crystal  symmetry  system  functional  magnetic moment of Fe (on the site nearest the fault plane) [μB]  magnetic moment of Fe (far from the fault) [μB]
Al3Sc  Pm-3m  iron on the aluminum sublattice at an SISF on (111), displacement vector 1/3[-1-12]  r²SCAN  2.42  2.51